First-principles data

formula	space group	system	theory	remark	result
orthorhombic ScCuGa2	#63	-	GGA-PBEsol	-	lowest optical phonon at the zone centre (negative if imaginary) 83.27 cm⁻¹
orthorhombic Cs2K2TeSe	#74	-	SOGGA11	doubtful: it relaxed to a cell whose proportions differ from the given one's by over 8%	volume 54.2 Å³/atom
alpha-nickel molybdate	-	Cr replacing Ni (site 2 of 2), 1 out of 4	HSE06	doubtful: it includes the strain energy of another functional's geometry	substitution energy -0.54 eV
rhombohedral Hf2C	#166	-	r²SCAN	-	volume 16.3 Å³/atom
orthorhombic SrCuO2	#63	(100) slab, 8.9-Å-thick slab	r2SCAN+D3(BJ)-ATM	-	density of states within about 0.2 eV of the Fermi level 0.264 states/eV per atom
tetragonal Cu5GaAl2	#139	-	GGA-PBEsol	-	bulk modulus 142 GPa
SnGeSb4Te8	Pm	neutral Te vacancy (site 2 of 8), 28-atom cell, from the pure elements	LDA	doubtful: it includes the strain energy of another functional's geometry	formation energy 1.59 eV
rhombohedral Na2SiTeO6	#146	-	vdW-DF-cx	-	theoretical widest gap near the Fermi level 3.608 eV; theoretical gap between filled and empty levels 3.608 eV
monoclinic In3Ga2PAs4	#8	(010) slab, 4.2-Å-thick slab	r2SCAN+rVV10	-	ionization potential 5.45 eV
Ag2MnF6	C2/m	O substituting for F (site 2 of 2), 8.33% O	GGA-PBEsol	-	net spin moment of the cell 5 μB; largest spin moment on one atom 2.522 μB
tetragonal La5Ag3	#123	(110) slab, 10.6-Å-thick slab	GGA-PBEsol	-	work function 3.02 eV
CrPd2Au6	C2/m	(100) surface, 11.5 Å film	TASK	not the ground state	work function 4.57 eV
Au2Zn2Al	-	(010) surface slab, ~14 Å thick, indexed on the ordered crystal's axes	r²SCAN	-	density of states within about 0.2 eV of the Fermi level 0.348 states/eV per atom
tetragonal Co2Pt2PdNi	#99	Ru replacing Co (next to 4 Co and 8 Pt), Ru doping level: 25%	PBEsol+DMFT	-	largest lasting moment of a d shell in the paramagnet 1.616 μB; largest instantaneous moment of a d shell 1.890 μB
Ti2MnSe6	C2/m	V substituting for Ti, 1 in 6	r2SCAN+rVV10	-	density of states within about 0.4 eV of the Fermi level 0.289 states/eV per atom; spin polarisation near the Fermi level 49.37 %; net spin moment of the cell 10.37 μB; largest spin moment on one atom 3.307 μB
monoclinic CrSeI	#11	2D sheet, 2 monolayers	TM	-	electron affinity 4.32 eV